We ran hybrid DFT (HSE06) on Nb2Pd3 in Immm (+3% uniaxial strain along [010]) and found that its calculated bandgap is 0.00 eV.